{"formula": "MgHfO3", "sg": "R-3", "xc": "r2SCAN", "lattice constant a [Å]": 5.303, "lattice constant c [Å]": 14.11}
{"formula": "GdNi2Al5", "sg": "C2/m", "xc": "PBEsol", "density [g/cm³]": 5.274, "mean distance to the nearest neighbour [Å]": 2.433, "mean distance from Gd to its 20 nearest neighbours [Å]": 3.371}
{"formula": "PdNi2Al3 (101) surface", "sg": "P4/mmm", "case": "11.1 Å film", "xc": "HISS", "calculated band gap [eV]": 0.00}
{"formula": "Cu7Al", "sg": "Fm-3m", "case": "neutral Al vacancy, 32-atom cell, Al-rich", "xc": "PET-OMAD-S (machine-learned potential)", "formation energy [eV]": 1.93}
{"formula": "Rb2KOCl (100) surface", "sg": "Cmcm", "case": "8.2 Å film", "xc": "HSE06", "surface energy [J/m2]": 0.29}
{"formula": "HfZrTi2Se8", "case": "substitutional arsenic on the selenium site (next to 2 Ti and 1 Zr) in a sheet, 1 in 32", "xc": "MACE-MPA-0 (machine-learned potential)", "substitution energy [eV]": 1.64}
{"formula": "SnSi3CGe3", "sg": "Pmm2", "case": "substitutional phosphorus on the carbon site, 1 in 4", "xc": "HSE06", "remark": "doubtful: it includes the strain energy of another functional's geometry", "substitution energy [eV]": -2.05}
{"formula": "Fe4Co3", "sg": "R-3m", "xc": "MEAM (force field)", "shear modulus (Hill average) [GPa]": 81.54, "Young's modulus (Hill average) [GPa]": 216.2, "elastic constant C11 [GPa]": 376.7, "elastic constant C12 [GPa]": 146.9, "elastic constant C13 [GPa]": 106.6, "elastic constant C33 [GPa]": 391.9}
{"formula": "Ge5Sb3", "sg": "Pm-3m", "xc": "LDA", "highest zone-centre vibration of the computed cell [cm⁻¹]": 157.6}
{"formula": "AgNCO", "sg": "R-3", "case": "In substituting for Ag, 1 in 6", "xc": "HSE06", "lattice constant a [Å]": 16.93, "lattice constant c [Å]": 5.826, "mean distance from the doped site to its 2 nearest neighbours [Å]": 2.556, "change in volume per atom [%]": 11.92}
{"formula": "LaIrAs2 (11-20) surface", "sg": "R-3m", "case": "4.1 Å film", "xc": "r2SCAN+SOC", "density of states within about 0.2 eV of the Fermi level [states/eV per atom]": 0.745}
{"formula": "NbV2Ga2", "case": "(001) film, about 10 Å thick ({110} on the underlying tetragonal axes), with Ta for the outermost V", "xc": "HSE06", "calculated band gap [eV]": 0.00}
{"formula": "Mg3Y3CuZn2 (10-10) surface", "sg": "P-62m", "case": "19.2 Å film", "xc": "HISS", "calculated band gap [eV]": 0.00}
{"formula": "Sn2SiGe3", "sg": "I-4m2", "case": "neutral germanium antisite on the tin site, 30-atom cell", "xc": "LDA", "density of states within about 0.4 eV of the Fermi level [states/eV per atom]": 0.064}
{"formula": "V2Rh3 (110) surface", "sg": "Immm", "case": "8.6 Å film", "xc": "r2SCAN+SOC", "surface energy [J/m2]": 2.31}
{"formula": "Ta2MoZn", "sg": "P4/mmm", "case": "neutral Zn-on-Ta antisite, 32-atom cell, from the pure elements", "xc": "PBEsol", "formation energy [eV]": 1.00}